Calculated properties

RPBE on rescaled rev-vdW-DF2 geometries predicts that Si occupying a single Ta vacancy 4.2 Å below the TaSi2(10-12) surface with Si termination (remark: the same calculation in rev-vdW-DF2 missed its lab check on pure metals) has a substitution energy E_sub (Si on the Ta site, elemental solid reference states) of 3.89 eV.
RPBE//rev-vdW-DF2 predicts that the reaction TaI5* + AlH3* → AlH3I* + TaI4* on Al-terminated Al3Ta(110) (remark: this method puts whole depositions too far uphill) has a reaction energy with each species adsorbed separately of -1.17 eV.